Task: estimate the MS0 result for a substitutional Sc impurity at the W site (Sc_W) (site 2 of 2) in W₂Nb₂S₇Te [P3m1] (1/6 substitution).
Answer: density of states within about 0.4 eV of the Fermi level 0.505 states/eV per atom

Q: What does HISS give for Co substituting for Ge (site 1 of 2) in Ge3Te4 [R-3m] (1 in 12)?
A: The density of states within about 0.4 eV of the Fermi level is 0.372 states/eV per atom.

Q: What does r2SCAN meta-GGA give for a neutral Zr vacancy in SnZr2MoS8 [C2/m] (24-atom cell)?
A: The density of states within about 0.4 eV of the Fermi level is 0.274 states/eV per atom.

Task: estimate the HSE06 hybrid DFT result for ZrHf₃C₂ [R3̄m].
Answer: density of states within about 0.4 eV of the Fermi level 0.445 states/eV per atom

Task: estimate the HISS result for a substitutional Li impurity at the Zn site (Li_Zn) in SnZnMg [Cmc2₁] (1/8 substitution).
Answer: density of states within about 0.4 eV of the Fermi level 0.173 states/eV per atom

Task: estimate the rMS-RPBEl result for a neutral Ga monovacancy (V_Ga) (4-fold site) in Ga₃Pt₄Ba₂Sb [C222] (supercell size: 30 atoms).
Answer: density of states within about 0.4 eV of the Fermi level 0.464 states/eV per atom

Task: estimate the GGA-PBEsol result for InAl₇B₂N₄As₆ [Pm].
Answer: density of states within about 0.4 eV of the Fermi level 0.194 states/eV per atom

Task: estimate the DFT-LDA result for a substitutional Sn impurity at the Zr site (Sn_Zr) in AlZrSr₂O₆ [Fm3̄m] (1/4 substitution).
Answer: density of states within about 0.4 eV of the Fermi level 0.487 states/eV per atom

Q: What does GGA-PBEsol give for a substitutional Si impurity at the Bi site (Si_Bi) in BiCoLa₃ [R3̄m] (1/7 substitution)?
A: The density of states within about 0.4 eV of the Fermi level is 0.866 states/eV per atom.

Task: estimate the DFT-LDA result for Cd substituting for In in Rh7In [Fm-3m] (1 in 4).
Answer: density of states within about 0.4 eV of the Fermi level 1.139 states/eV per atom

Task: estimate the r2SCAN meta-GGA result for Cd substituting for Au in BaMg2AuSi [I4mm] (1 in 5).
Answer: density of states within about 0.4 eV of the Fermi level 0.389 states/eV per atom

Q: What does GGA-PBEsol give for Co₇RuNb₂Ta₂ [C2/m]?
A: The density of states within about 0.4 eV of the Fermi level is 1.438 states/eV per atom.

Q: What does HSE06 hybrid DFT give for a substitutional Sr impurity at the Ca site (Sr_Ca) (site 2 of 3) in Zn₄AuCa₅ [P4/mmm] (dopant: Sr, 10%)?
A: The density of states within about 0.4 eV of the Fermi level is 0.602 states/eV per atom.

Task: estimate the r²SCAN+SOC result for a neutral Sr vacancy in Sr2Mg4Sn3Bi [P-4m2] (30-atom cell).
Answer: density of states within about 0.4 eV of the Fermi level 0.261 states/eV per atom

Task: estimate the r²SCAN+SOC result for a substitutional W impurity at the Ti site (W_Ti) in Cr₂Ti [Fd3̄m] (1/8 substitution).
Answer: density of states within about 0.4 eV of the Fermi level 0.578 states/eV per atom

Task: estimate the SCAN+rVV10 result for a substitutional Bi impurity at the Pb site (Bi_Pb) (8-fold site) in Pb₄Th₅ [P6₃/mcm] (1/16 substitution).
Answer: density of states within about 0.4 eV of the Fermi level 0.766 states/eV per atom